First-principles data

[DFT-r2SCAN] Li6O2(O2) (P3_112): net spin moment = 0.00 Bohr magnetons per atom
[DFT-r2SCAN] BaFeSbSe4 (P21/c): volume per atom = 29.0 Å³/atom
[r²SCAN+rVV10] NiCoMnMo4B7N7SeS7Br3Cl3 (P3), (0001) surface: E_surf = 0.17 J/m²
[DFT-r2SCAN] PuCmFe4 (F-43m): formation energy per atom = 0.03 eV/atom
[DFT-r2SCAN] CaBi2TeSe3 (R3m): formation energy per atom = -0.92 eV/atom
[DFT-r2SCAN] CuGa3O5 (P6_3mc): net spin moment = 0.00 Bohr magnetons per atom
[DFT-r2SCAN] CaCuAs (P-6m2): net spin moment = 0.00 Bohr magnetons per atom
[DFT-r2SCAN] NbNiGe (Pnma), (013) surface, no spin: E_surf = 2.19 J/m²